First-principles data

crystal & symmetry & functional & shortest Br–neighbor distance in the first coordination shell [Å] & distance from bromine to the furthest atom in its first coordination sphere [Å] \\
\hline
BiCaS2Br & C2/m & DFT-r2SCAN & 2.868 & 2.868 \\